Calculated properties

According to r2SCAN on r2SCAN+rVV10 geometries, the reaction Si-O + CH3OH → Si-OCH3 + H-O of one molecule with one Si-O bond in glassy Si₂N₂O (attack on Si bonded to 3 O and 1 N, cleaving one 1.63 Å bond to O that bridges 2 Si at 122°, site chosen for low TS energy) (remark: the same calculation in r2SCAN+rVV10 missed its lab check on reaction energies; a learned potential made the glass; the attacked bond doesn't fully break) has a reaction energy relative to the gas-phase molecule and the pristine glass (negative = exothermic) of -0.05 eV. According to GGA-PBEsol, the band of the symmetric N-C stretch of CH3 bonded to N (the higher in wavenumber of 2 such; 3 modes per cell) at the reacting site after the step Hf(NMe2)4 → Hf(NMe2)3* + NMe2* on unpassivated Ge(100) reconstructed into asymmetric dimers with p(2×2) periodicity (1.3 nm² supercell) (remark: not checked against measurements; another conformer than in r2SCAN+rVV10; the product may have lower forms) has an IIR per cell (E ⊥ surface) of 41 km/mol. At the DD-PBE0 on HSE06 geometries level, the aluminum–tungsten complex (Al_Hf–W_Hf) in HfO₄Zr (Pc) (polar orthorhombic phase, Hf and Zr in alternate (001) planes, charge -2, spin 3/2, about C1 symmetry, nucleus: Zr with 7 O at 2.04 to 2.24 Å, 3.39 Å from the atom with the most spin) (remark: hardly checked against measurements for such a metal; the isotropic part is numerically unsure by about 3 MHz; the isotropic part lacks core polarization) shows an isotropic ⁹¹Zr HFCC of -6.28 MHz. At the r2SCAN+rVV10 level, the etch reaction Co(s) + Hhfac(g) → Co(hfac)(g) + 0.5 H2(g) of bulk cobalt (P63/mmc) shows an energy change of the overall reaction per etched atom of 2.56 eV. According to PBEsol on HSE06 geometries, the gallium–nitrogen complex (Ga_Al–N_O) in α-Al₂O₃ (charge 0, spin 1/2, about C1 symmetry, nucleus: Al with 5 O at 1.84 to 2.02 Å and 1 N at 2.01 Å, 2.01 Å from the atom with the most spin) has a ²⁷Al CQ of -3.85 MHz and a spin-up minus spin-down electron count in the atom's Voronoi cell of 0.012 electrons. At the HSE level, a near-interface In vacancy at Al₂O₃ on In-terminated InP(001) (site 1.2 Å inside InP from interface 1, where the upper (001) face of InP, terminated by cations, meets Al₂O₃, with 2 O and 2 P nearest neighbours) (remark: one site in one model; includes a wider rearrangement of the stack; not converged with the cell's size; this method missed its lab check) shows an Et − Ev (+1/-1), InP of 1.17 eV, a distance below the InP CBM of the Fermi level at which charge states +1 and -1 have equal formation energy of 0.15 eV, a thermodynamic transition level ε(+1/-1) relative to the valence band maximum of amorphous Al₂O₃ of 2.90 eV and a thermodynamic transition level (+1/-1), energy below the conduction band minimum of amorphous Al₂O₃ of 2.54 eV. At the HSE level, the fluorine–lanthanum complex (F_O–La_Hf) in m-HfO₂ (ground-state structure at each charge state q) (remark: its two charges lie on unlike sites or axes; not checked against measurements) shows a (2−/0) CTL above the VBM of 5.59 eV, a linear pressure coefficient of ε(0/-2) − E_VBM of -1 meV/GPa and a d(EC − ET)/dp, 0/-2 level of 1 meV/GPa. At the GGA-PBEsol level, Ti substituting for Al at the coincidence interface of Al-terminated θ-CuAl2(001) with Ti(0001) (one solute atom per 1.08 nm², matched at 3:15 surface cells, rotated by 15°, Ti strained by 0.1% and -3.6%) (remark: not checked against measurements; an idealized interface, with no sites tried inside the Ti; the partner has distorted; the interface was relaxed in a higher electronic state) shows a segregation energy at the most stable site, relative to a substitutional site in bulk CuAl₂ (negative = favorable segregation) of -0.17 eV. At the TASK level, an O vacancy with added 2 H near the interface of Al2O3 on 4H-SiC(0001) (0.8 Å into the amorphous Al2O3 from interface 1, the Si face, (0001), of 4H-SiC against Al2O3) (remark: one site in one model; shallow levels aren't counted) shows a stable charge state in the p-type limit (EF at the top of the 4H-SiC valence band) of 2 e and a stable charge state at the CBM of 4H-SiC of 0.00 e. At the r2SCAN+rVV10 on r2SCAN geometries level, the recoil ejection of SiF from the surface of Cl/Si(100)-(2×1) (1 Cl per dimer atom, then Cl → F at 0.8 nm⁻²) (whole SiF group kicked along the outward surface normal, 3 Si–Si bonds to the surface, group's Si atom 1.95 Å below the topmost atom, 1.18 nm² cell, 0 K) (remark: the same calculation in r2SCAN missed its lab check on differences between elements' cohesive energies) shows an energy cost of removing a neutral SiF group with both fragment and surface held rigid of 6.45 eV. According to r²SCAN, interstitial Zr in amorphous Si₃N₄ (defect charge 0, ensemble average over cells) (remark: a learned potential made the glass; an electronic state is unsure) has a Bader atomic charge of Zr at the TS of the hop of 2.05 e, a total magnetisation at the diffusion saddle point of 0.0 Bohr magnetons, a first-neighbor distance of Zr at the saddle point for migration of 2.00 angstrom and a transition-state strain energy of the glass matrix for migration of 11.32 eV. According to r2SCAN+rVV10 on rescaled PBEsol geometries, a kink in the step along [011] on the (100) surface of Rh (Fm3̄m) (modeled as a stepped and kinked (11 2̄ 1) surface, not reconstructed, inter-kink distance = 8.0 Å, terrace width = 9.8 Å) (remark: this method missed its lab check; not converged with the slab's thickness or the k-mesh) has a formation energy per kink of 211 meV, an average distance between independent, thermally generated kinks as estimated at 25 °C of 480 nm, an average distance between independent, thermally generated kinks as estimated at 200 °C of 24 nm and an average distance between independent, thermally generated kinks as estimated at 400 °C of 5.3 nm. According to r2SCAN+rVV10, (Y, F) co-substituted perovskite BaZrO₃ (1 Y on Zr sites and 1 F on O sites per 8 formula units) (space group Cm, lowest-energy configuration sampled, fully relaxed at zero pressure) (remark: not checked against measurements) has an average Ba bond length of 2.939 angstrom, a length of the shortest bond to any barium atom of 2.711 angstrom, an effective CN of Ba atoms of 11.1, a maximum displacement of barium atoms from their ideal sites of 0.09 angstrom, an average Zr bond length of 2.102 angstrom and a length of the shortest bond to any zirconium atom of 1.951 angstrom. According to HSE, substitutional gold on the gallium site in zinc-blende GaP (F4̄3m) (charge +1, spin 3/2, about Td symmetry, nucleus: P with 4 Ga at 2.36 to 2.37 Å, 5.95 Å from the atom with the most spin, mean of 12 alike) (remark: the ground state is unsure) has a spin-up minus spin-down electron count in the atom's Voronoi cell of 0.041 electrons, a spin-up minus spin-down s occupation in the atom's PAW sphere of 0.002 electrons and a p contribution to the site's PAW-sphere spin magnetisation of 0.025 electrons. At the r²SCAN level, an O atom (bonded to 2 Ga; 3.21 Å from the defect) at an O vacancy (charge +2; the missing O was bonded to 1 In and 2 Ga; nearest metals In at 2.1 Å, Ga at 2.2 Å, Ga at 2.4 Å, Ga at 3.0 Å and Ga at 3.7 Å) in indium gallium oxide (amorphous, 1 In per 2 Ga) (remark: such values missed their lab check; a learned potential made the glass; includes a lasting rearrangement of the glass) shows a ¹⁷O quadrupolar coupling constant C_Q of -6.24 MHz and an EFG asymmetry parameter η of 0.60. According to optB88-vdW//rev-vdW-DF2, the reaction CH₂* → CH* + H* on Al-terminated D023-ZrAl₃(110) (remark: the same calculation in rev-vdW-DF2 missed its lab check) has a transition-state energy relative to the adsorbed reactant of 1.22 eV. According to RPBE//r2SCAN+rVV10, the etch reaction InF3(s) + 2 N2H4(g) → InF3(N2H4)2(g) of bulk InF3 (R-3c) (remark: only r2SCAN+rVV10 has a lab check's verdict) has an energy change of the overall reaction per etched atom of -0.06 eV. According to PBE0-D3(BJ)//ωB97X-D3(BJ), an intermediate of the gas-phase ligand exchange NiH(tmeda)Cl + BH3 → NiH2(tmeda) + BH2Cl (triplet, with both the old and the new bonds; tmeda: tetramethylethylenediamine) (remark: not checked against measurements; a ground state's spin is unsure) has an enthalpy change from the free reactants at 298 K of -101.6 kJ mol⁻¹. At the ωB97M-V/SMD//B3LYP-D4 level, the first transition state in the aqueous cleavage of the Si-N bond of SiF2-NH in the ring SiF2NH(SiH2NH)2 (a cluster model of silicon nitride) by water (helped by H3PO4) (3 further explicit waters, etchant at 1 mol/L, associative path; at this point: Si-O forms) (remark: the vibrations don't confirm a saddle) shows a Si–N(leaving group) Wiberg bond index of 0.76, an intrinsic atomic orbital (IAO) charge on the Si center of 1.93 e, a partial charge on the leaving nitrogen from intrinsic atomic orbital analysis of -1.19 e and a WBI of the forming Si–O bond of 0.12. According to r2SCAN+rVV10, a short-circuited Ti(0001)/Hf₀.₅Zr₀.₅O₂(001)/Ti(0001) capacitor with a polar Pca2_1 film (8 cation planes thick, ordered alloy, hcp Ti strained to fit the film, abrupt single-domain model, polarization counted from cubic fluorite, polarized from bottom to top, with one O moved from the film's outermost layer into the electrode at the top interface, one per 79 Å², neutral cell, planes counted from the interface that the polarization points away from) (remark: not checked against measurements; the film became distorted at an interface) has a cation ⟨q_Bader⟩ in cation layer 7 of 2.41 e and a cation ⟨q_Bader⟩ in cation layer 8 of 1.85 e. At the r2SCAN on HSE06 geometries level, substitutional nickel on the titanium site in tetragonal O₃SrTi (charge -1, spin 1/2, about C1 symmetry, nucleus: O with 1 Ti at 1.91 Å, 1 Ni at 1.94 Å and 4 Sr at 2.66 to 2.79 Å, 1.94 Å from the atom with the most spin) (remark: some of the distortion may be the host's own) shows a ¹⁷O quadrupole coupling constant of -4.70 MHz and a spin-up minus spin-down electron count in the atom's Voronoi cell of -0.011 electrons. According to r2SCAN+rVV10, wurtzite AlN with 4.17% of the anions replaced by As (Al₄₈N₄₆As₂ cell relaxed to zero stress, spatially uniform P reversal passing through the layered hexagonal configuration) has an average volume per cation in the transition-state structure of 20.40 Å3, a c/a (TS) of 1.281 and a calculated VBM–CBM gap (at the transition state) of 2.86 eV. According to GGA-PBEsol, the band of the Si-O stretch of OH bonded to Ru and Si (one mode per cell) at the reacting site before the step O-Ru(EtCp)* + N2H4 → O-Ru(NHNH2)* + EtCpH (earlier: Ru(EtCp)(dmpd) binds at O-H and loses dmpd as Hdmpd; dmpd = 2,4-dimethylpentadienyl) on (101) surface of α-cristobalite SiO₂ with 4.9 Q³ silanols/nm² (1.6 nm² supercell) (remark: not checked against measurements; another conformer than in r2SCAN+rVV10; rough, from few k-points) has an IR intensity per cell summed over both in-plane directions of 180 km/mol. At the rev-vdW-DF2 level, the reaction CH2CHCCCHCHC* + O* → CHCHCCCHCHC* + OH* on Ir(100) (remark: not checked against measurements) shows a ΔE of reaction with adsorbates at infinite separation of -0.33 eV. At the ωB97X-D3(BJ) level, the complex of Sn(CH₃)Cl with Ga(CH₃)₂Cl formed when SnCl₂ and Ga(CH₃)₃ exchange ligands in the gas phase (total electron spin 0) shows a scissile Sn–Cl bond distance of 2.59 angstrom, a tin-chlorine bond order from Mayer analysis for the bond that the reaction breaks of 0.53, a scissile Ga–C bond distance of 4.12 angstrom, a gallium-carbon bond order from Mayer analysis for the bond that the reaction breaks of 0.00, a Sn-C bond distance (bond that forms during the reaction) of 2.16 angstrom and a Mayer bond order of the Sn–C bond formed in the reaction of 1.06. According to r²SCAN, a Zn atom (bonded to 4 O; 3.14 Å from the defect) at interstitial H (charge +1; as a hydroxyl; nearest metals Zn at 2.3 Å, Zn at 2.5 Å, Zn at 2.8 Å, Ga at 3.1 Å and Zn at 3.1 Å) in a-In–Ga–Zn–O with cation ratio In:Ga:Zn = 3:1:2 (remark: such values missed their lab check; a learned potential made the glass) has a C_Q(⁶⁷Zn) of -20.0 MHz and an EFG asymmetry parameter η of 0.83. At the r²SCAN level, substitutional platinum on the zirconium site in B₂Zr (P6/mmm) shows a net Bader charge of platinum of -0.48 e, a μ(Pt) of 0 Bohr magnetons, a V_rel of 0.9 Å3 and a d_min(Pt-B) of 2.27 angstrom. According to HSE06 ΔSCF on r2SCAN+rVV10 geometries, a surface O atom (bonded to Zn, and to Cl of the adsorbate; 0.7 Å above the adsorbate-free surface's top heavy atom) beside reacted ClF3 (split into ClF2 (on O and Zn) and F (on Zn)) on hydroxylated wurtzite ZnO(0001) surface with 5.6 OH per nm² in bridge sites (adsorbed at an areal density of 0.92/nm²) (remark: its lab check passed, but had no case like this; the slab has an unscreened polarization field; the slab's own field lowers the top's lines by roughly 0.2 eV against the substrate's; other products may be lower; less sure, as electrons probably drifted into a level that the hole pulls down) has an O 1s binding energy (referenced to the vacuum level of the adsorbate-free surface, calibrated to one measured line) of 536.45 eV and an oxygen 1s core-electron binding energy shift (ΔCEBE) from the same level in the substrate of 3.34 eV. According to transition-state theory on r2SCAN+rVV10, the reaction H2O → OH* + H* (dissociative adsorption) on bare Au(111) surface (surface cell area 1.16 nm²) (remark: this method missed its lab check on barriers) has a lg(k/s⁻¹), adsorbed state → TS, at 300 °C of -3.2 and a lg(k/s⁻¹), adsorbed state → TS, at 400 °C of -1.1. At the r2SCAN+rVV10 on rev-vdW-DF2 geometries level, an ordered monolayer of the amine C6H7N (R-NH2 → RNH2*, R = phenyl) on pristine Cu(100) (4.51 molecules/nm², 2 per cell) (remark: this kind of calculation missed its lab check; such changes were mostly too negative; not every molecule is bonded to the surface) shows a coating-induced work function change of -1.35 eV. According to RPBE ΔSCF on r2SCAN+rVV10 geometries, an O atom (bonded to C and Si; one of 3 alike) of intact adsorbed (3-aminopropyl)triethoxysilane on 1 ML H(fcc)/Ru(0001) (adsorbed at an areal density of 0.63/nm²) (remark: its lab check passed, but had no case like this; at best metastable, as a reacted form is lower; the hole is probably overscreened in this small cell) has a BE(O 1s) relative to the Fermi edge with single-line experimental calibration of 532.74 eV. According to r2SCAN+rVV10, a heterobilayer of PtSSe over SnS₂, stacked AbC AcB, with atomic planes Se, Pt, S from the bottom up in the upper layer (stacking listed bottom to top, anions in uppercase, layers strained to a common in-plane lattice constant) (remark: not checked against measurements) has a VBM energy at 0.41 of the way from Γ to K, with the vacuum level above the slab set to zero of -6.653 eV, a proportion of the valence-band-edge state localised in layer 1 from the bottom of 2 %, a proportion of the valence-band-edge state localised in layer 2 from the bottom of 98 %, a CB edge position (M point) vs. top vacuum level of -5.832 eV, a contribution of layer 1 from the bottom to the conduction band minimum of 96 % and a contribution of layer 2 from the bottom to the conduction band minimum of 4 %.